Formula; Symmetry; System; Functional; Remark; Result
PtAl2; Fm-3m; interstitial Al, in an open site, not as a dumbbell, lowest such form found; r2SCAN + dilute-defect thermodynamics with r2SCAN vibrations; not checked against measurements; "log10 of the equilibrium concentration per lattice site at 400 °C (stoichiometric crystal) -4.4; log10 of the equilibrium concentration per lattice site at 400 °C (0.2 at.% excess Al) -2.2; log10 of the equilibrium concentration per lattice site at 400 °C (0.2 at.% excess Pt) -5.5"
amorphous In-Ga oxide (In:Ga = 3:1); -; In atom (bonded to 6 O at 2.11 to 2.61 Å), defect-free, quenched sample 4; LAK on r2SCAN geometries; "such values missed their lab check, which had only other elements; a learned potential made the glass"; quadrupole coupling C_Q of ¹¹⁵In 261 MHz
2×1-reconstructed Si(100) with both atoms of each dimer terminated by one H apiece; -; pyridine adsorbed, 1.18 nm² cell; HSE06-D3(BJ)//r2SCAN+rVV10; not checked against measurements; molecular adsorption energy (negative if bound) -0.34 eV
β-Si3N4(0001) with 6.0 NH2 and 6.0 NH per nm²; -; "etch step (*N)SiF3 + NH3(g) → *NH + SiF3(NH2)(g) (NH3 breaking the last Si-N back bond; once the site has reacted with 2 HF), 1.50 nm² cell"; r2SCAN+rVV10; not checked against measurements; "adsorption energy before reaction (negative if bound) -0.59 eV; reaction energy (from the separated reactants to the separated products) 0.20 eV; reaction energy (from the separated reactants to the separated products, at the best site found) 0.07 eV"
aluminum nitride (AlN); P6₃mc, no. 186; ordered Ca-for-Al substitution (1 per 8 Al sites), wurtzite structure, neutral Al7CaN8 cell of symmetry Cm, in shear on (10-10) along [-12-10], other stresses relaxed; r²SCAN; the cell distorts with no load, and only one orientation of that was followed; "strain normal to the plane (at 21% shear strain) 3.1 %; strain normal to the plane (at 21.9% shear strain) 3.2 %; strain normal to the plane (at 22.8% shear strain) 3.3 %; strain normal to the plane (at 24.5% shear strain) 3.0 %"
clean (0001) surface of ruthenium; -; "reaction C2H3O2* → CH3* + CO2 at a full inhibitor layer of acetic acid (bound by AcOH → C2H3O2* + ½ H2; 7.6 per nm²), 1.57 nm² cell"; r2SCAN+rVV10; other bonds change too; "C-C distance at the transition state (a bond that the reaction breaks) 2.22 Å; O-Ru distance at the transition state (a bond that the reaction breaks, shorter of two) 2.14 Å; O-Ru distance at the transition state (a bond that the reaction breaks, longer of two) 2.14 Å; lower bound on the transition state's imaginary frequency 344 cm-1; zero-point correction to the activation barrier -0.08 eV"
RuAl(110) (clean surface); -; Cl atom (bonded to Al and 2 Ru of the surface) of reacted BCl3 (split into BCl2 (on Ru) and Cl (on Al and Ru)), coverage 1.00 per nm²; PBEsol ΔSCF on r2SCAN+rVV10 geometries; "not checked against measurements; other products may be lower"; core-level Cl 2p3/2 binding-energy shift (relative to Cl bonded to B in gaseous BCl3, after adding the adsorbate-free surface's work function) -3.09 eV
gaseous ZnH(OtBu); -; name: (tert-butoxo)hydridozinc; B2GP-PLYP-D3(BJ)//ωB97X-D3(BJ); "not checked against measurements; the ion is at best metastable"; "adiabatic electron affinity -0.17 eV; anion vertical detachment energy 0.96 eV"
gaseous Mo(NtBu)2⁻; -; quartet, anion of: bis(tert-butylimido)molybdenum; PBE0-D3(BJ)//ωB97X-D3(BJ); the doublet is spin-contaminated, so the true gap may differ much; electronic energy of the doublet relative to the quartet 0.32 eV
Ir adatom on the (331) surface of fcc Ir; -; ideal cut; r²SCAN; "this method missed its lab check; may include the magnetism of the slab's underside; uses lower magnetic states in which it wasn't relaxed"; "migration barrier (along [-110]) 1.13 eV; activation energy of diffusion, formation plus migration (along [-110]) 1.95 eV; migration barrier (across [-110]) 1.57 eV; activation energy of diffusion, formation plus migration (across [-110]) 2.38 eV"
gas-phase abstraction from ZnCl₂ by SiH₃ to form ZnCl and SiH₃Cl; -; -; ωB97X-D3(BJ); -; "Hirshfeld charge on the Zn in the first product 0.33 e; Si-Cl distance (new bond in the second product) 2.05 Å; Si-Cl Mayer bond order (new bond in the second product) 1.13; Hirshfeld charge on the Si in the second product 0.34 e"
amorphous-phase InGaZnO₄; -; "O atom (bonded to 3 In and 1 Ga; 3.35 Å from the defect) at an O vacancy holding one H (charge +1; as H on metal; the missing O was bonded to 3 In and 1 Zn; nearest metals Zn at 1.8 Å, In at 2.1 Å, In at 2.4 Å, In at 2.5 Å and Ga at 3.6 Å)"; r²SCAN; "such values missed their lab check; a learned potential made the glass"; "quadrupole coupling C_Q of ¹⁷O 1.93 MHz; field-gradient asymmetry η 0.48"
Ca-Hf co-doped wurtzite AlN with 16.7% Ca and 16.7% Hf on the cation sites; -; (0001) film at -3% biaxial strain, one quasi-random Al32Ca8Hf8N48 cell; r2SCAN+rVV10; -; "effective coordination number of N 3.5; mean bond length of N 1.924 Å"
amorphous In-Zn oxide (In:Zn = 1:2); -; "O atom (bonded to 1 In and 3 Zn; 3.17 Å from the defect) at interstitial H (charge +1; as a hydroxyl; nearest metals Zn at 2.5 Å, In at 2.5 Å, In at 2.7 Å, In at 2.7 Å and In at 2.8 Å)"; HSE06 on r2SCAN geometries; "such values missed their lab check; a learned potential made the glass"; quadrupole coupling C_Q of ¹⁷O 2.15 MHz
cubic BP; -; chromium at an interstitial site, neutral, 1e20 defects/cm³; r2SCAN + T-matrix and Boltzmann transport; this method missed its lab check; "reduction of the lattice thermal conductivity at 300 K 63 %; added thermal resistivity at 300 K 3.6 m K/kW"
clean α-Al₂O₃(0001) surface; -; "C atom (in C3H9Si; bonded to 3 H and Si; C-Si 1.85 Å; one of 2 alike) of the adsorbed product of the step SiMe3Cl → SiMe3* + Cl*, coverage 0.73 per nm²"; HSE06 ΔSCF on r2SCAN+rVV10 geometries; "its lab check passed, but had no case like this; the product may have lower forms"; core-level C 1s binding energy (from the vacuum level of the adsorbate-free surface, calibrated to one measured line) 288.35 eV
clean (110) surface of tungsten; -; "reaction Hf(NMe2)4 → Hf(NMe2)3* + NMe2* (Hf(NMe2)4 = tetrakis(dimethylamido)hafnium) at a full inhibitor layer of methanethiol (bound by MeSH → CH3S* + ½ H2; 8.1 per nm²), less one molecule per cell,, 1.48 nm² cell"; optB88-vdW//r2SCAN+rVV10; "not checked against measurements; the inhibitors move aside, over an unknown barrier; the reference layer relaxed to a lower form"; reaction energy (from the separated reactants to the adsorbed products) 2.24 eV
short-circuited MoN(0001)/Hf₀.₅Zr₀.₅O₂(001)/MoN(0001) capacitor with a polar Pca2_1 film and Mo-terminated electrodes; -; 8 cation planes thick, ordered alloy, NiAs-type MoN strained to fit the film, abrupt single-domain model, polarization counted from cubic fluorite; PBEsol with a finer k-mesh on r2SCAN+rVV10 geometries; "the same calculation in HSE06 missed its lab check; the electrode is strained by up to 8.1%"; "electron barrier (interface that the polarization points away from) 1.13 eV; electron barrier (interface that the polarization points toward) 1.82 eV; hole barrier (interface that the polarization points away from) 2.91 eV; hole barrier (interface that the polarization points toward) 2.23 eV"
F-terminated m-HfO₂(-111) (18.3 F nm⁻²); -; "O atom (bonded to C, and to Hf of the surface; accepting an H bond from O) of intact adsorbed hexafluoroacetylacetone (enol), coverage 0.76 per nm²"; r2SCAN on r2SCAN+rVV10 geometries; "the surface is metastable, as it has a lower form; a bond of the surface opens"; "Bader charge of O (ground state) -1.21 e; Bader charge of O (with the core hole, counting its charge) -0.73 e; adsorbate's gain of Bader electrons with the core hole (which overstates the charge transfer) 0.12"
oxygen vacancy with 2 incorporated fluorine atoms near the interface of amorphous HfO₂ on amorphous In₂O₃; -; 0.6 Å into the amorphous In2O3 from interface 1; TASK; "one site in one model; shallow levels aren't counted"; "stable charge with the Fermi level at the VBM of amorphous In2O3 2 e; stable charge with the Fermi level at the CBM of amorphous In2O3 0.00 e"
gas-phase dissociative electron attachment e⁻ + SiMe2(NiPr2) → SiMe(NiPr2)⁻ + CH3; -; -; r2SCAN-D4//ωB97X-D3(BJ); not checked against measurements; thermochemical threshold energy at 0 K 2.08 eV
Ti substituting for Hf at the 180° domain wall on (100) in ferroelectric orthorhombic (Pca2_1) HfO₂; -; with the tetragonal pattern reversed and the polar layers in register, charge 0, defect at (0, 0, 0) of the non-polar parent's cell, one defect per 51 Å² of wall; HSE06 on r2SCAN+rVV10 geometries; not checked against measurements; "binding energy to the wall (positive if they attract) 0.154 eV; size of its energy difference between the two domains 0.001 eV"
Mo3Si; Pm-3n; off-center O on Si's site; r²SCAN; -; "relaxation volume (216-site supercell) 0.9 Å³; distance from the defect atom to the nearest Mo atom 2.02 Å; displacement of the O defect atom from the center of its site 1.00 Å; Bader charge of the O defect atom -1.13 e"
yttrium nickel germanide (YNiGe₃); Cmmm, no. 65; r2SCAN structure, axes a < c < b; r2SCAN with spin–orbit coupling; -; ballistic conductance per area (across the (111) plane) 0.396 ×10¹⁵ S/m²